Q: What does r2SCAN+rVV10 give for RuPtNi₂Ge₂ [P4mm]?
A: The computed band gap is 0.0 eV.

Q: What does PET-OMat-S (machine-learned potential) give for RuPd₃ [Pm-3m]?
A: The enthalpy of formation is 0.2 eV per atom.

Task: estimate the WC result for LiBi₄Sb₃O₁₄ [C2/c].
Answer: computed band gap 2.3 eV

Q: What does PBEsol give for AgAlS2 [P3m1]?
A: The modulus of rigidity (Hill average) is 35.66 GPa, the aggregate Young's modulus Y (VRH) is 94.24 GPa, the elastic stiffness c11 is 134.9 GPa, the elastic stiffness c12 is 52.45 GPa and the elastic stiffness c13 is 58.45 GPa.